amorphous phase of Y2O3, reaction Y-O + HCl → Y-Cl + H-O of one molecule with one Y-O bond, average of 3 typical bonds by r2SCAN+rVV10 (remark: this method missed its lab check on reaction energies; a learned potential made the glass; the search is unsure in glasses with a metal; at some sites the attacked bond doesn't fully break; at some sites it includes a lasting rearrangement of the glass) => energy of reaction from the separated gas molecule and glass, negative when energetically favored -0.51 eV